Calculated properties

Sr2MgSb2 (Cmc2_1, no. 36), (100) face, film thickness 4.7 Å by DFT (PBEsol) → γ_surf 0.7 J/m^2
MgAg3 (P6_3/mmc, no. 194), (0001) face, film thickness 7.1 Å by hybrid DFT (HSE06) → electron work function 4.2 eV
HfNi6Si4 (P-6m2, no. 187) by hybrid DFT (HSE06) (remark: doubtful: the average over energy may be far from the value at the Fermi level itself, and can even change the other way) → N(E) within ~0.4 eV of E_F 0.346 states/eV per atom
La3LuO6 (Pm, no. 6), N_O (site 1 of 6), 1 out of 18 by DFT (r2SCAN) → substitution energy 5.5 eV
ZrTa5Ru8Ga2 (P2/m, no. 10) by hybrid DFT (HSE06) → theoretical bandgap 0.0 eV
IrCoNi2Al4 (I4mm, no. 107), neutral V_Ni (14-fold site), 32-atom simulation cell, with respect to the elemental phases by hybrid DFT (HSE06) (remark: doubtful: it includes the strain energy of another functional's geometry) → E_f -1.4 eV
Y3Rh2Sn (P4/mmm, no. 123), (110) face, film thickness 9.5 Å by hybrid DFT (HSE06) → electron work function 3.5 eV
V3Ni (Pm-3n, no. 223) by DFT (PBEsol) → N(E) within ~0.4 eV of E_F 1.323 states/eV per atom, Voigt–Reuss–Hill shear modulus 103.8 GPa, Hill-averaged Young's modulus 268.8 GPa, C11 406.1 GPa, C12 124.6 GPa, C44 84.48 GPa
TiSnPtS6 (Cm, no. 8), two-dimensional (2D) nanosheet, thickness of 2 layers by rVV10 (remark: doubtful) → effective mass of electrons 1.82 m0
K2MgCoH6 (P-3m1, no. 164), (11-20) face, film thickness 11.5 Å by DFT (r2SCAN) → slab thickness between the outermost nuclei 10.55 Å, separation of the closest pair of atoms 1.550 Å
GeSe (P6_3/mmc, no. 194) by DFT (r2SCAN) → N(E) within ~0.4 eV of E_F 0.168 states/eV per atom
GeSiC (I-4m2, no. 119), (100) face, film thickness 6.6 Å by r2SCAN+D3(BJ) → N(E) within ~0.2 eV of E_F 0.170 states/eV per atom
La3CuSiS7 (P63), O substituting for S (site 2 of 3), 1 in 14 by r2SCAN+D3(BJ)-ATM (remark: doubtful: it includes the strain energy of another functional's geometry) → substitution energy -0.8 eV
PtAu8Ag6 (R-3, no. 148), (10-11) face, film thickness 11.7 Å by r2SCAN+SOC (remark: doubtful: it includes the strain energy of another functional's geometry) → γ_surf 1.0 J/m^2
NbPd6Zn (P4/mmm, no. 123) by DFT (PBEsol) → N(E) within ~0.4 eV of E_F 0.499 states/eV per atom
CaMgP (I4/mmm, no. 139), (100) face, film thickness 6.1 Å by r2SCAN+D4 → electron work function 3.4 eV
FeCo2B, (010) thin film, approx. thickness 10 Å, Mn instead of the outermost Co by DFT (PBEsol) → ⟨d_NN⟩ 2.029 Å, vertical distance between the top and bottom atoms 9.154 Å, distance from a substituted site to the nearest host atom in the film 2.087 Å
W2IrRh (P4/mmm) by DFT (r2SCAN) → average volume per atom 15 Å^3/atom
MoSeTe (P6_3mc, no. 186), two-dimensional (2D) nanosheet, thickness of 2 layers by HSE06@PBE (remark: doubtful) → ionization energy 4.3 eV
β-Ge3N4, (10-10) face, film thickness 13.9 Å by PET-OMat-S (machine-learned potential) → γ_surf 1.5 J/m^2
VNbCSn (P-3m1), Cr substituting for V, 1 in 8 by r2SCAN+rVV10 (remark: doubtful) → substitution energy 0.9 eV
FeZrF6 (Fm-3m), neutral Zr vacancy, 32-atom cell by DFT (r2SCAN) (remark: doubtful: the run may have ended in a false, metastable or unconverged electronic or spin state) → N(E) within ~0.4 eV of E_F 0.246 states/eV per atom, spin polarization near E_F -6.33 %
Mg2FeGa3 (P6_3/mmc, no. 194), neutral Mg_Ga, 36-atom simulation cell, with respect to the elemental phases by DFT (r2SCAN) → E_f 0.6 eV
NaFeP (P4/nmm, no. 129), (101) face, film thickness 6.5 Å by DFT (r2SCAN) → N(E) within ~0.2 eV of E_F 0.263 states/eV per atom, spin polarization near E_F -14.26 %, largest local spin magnetic moment μ_spin 2.121 μ_B